Calculated properties

Q: What does HSE06 hybrid DFT give for a Rh dopant on a Cd site (Rh_{Cd}) in cubic CdS in F-43m?
A: The distance between Rh and its nearest neighbor S in the +2 charge state is 2.26 Å, the distance of the Rh atom from the lattice site, charge +2 is 0.07 Å, the distance between Rh and its nearest neighbor S in the +1 charge state is 2.30 Å, the distance of the Rh atom from the lattice site, charge +1 is 0.02 Å, the distance between Rh and its nearest neighbor S in the 0 charge state is 2.43 Å and the distance of the Rh atom from the lattice site, charge 0 is 0.03 Å.